First-principles data

| compound | case | functional | remark | lowest segregation energy, referenced to a substitutional site in bulk Cu (negative values favour segregation) [eV] |
|---|---|---|---|---|
| Ta at the Σ13 (320)[001] symmetric tilt grain boundary in fcc Cu | one solute atom per 0.69 nm² | DFT-r2SCAN | this method missed its lab check | -0.80 |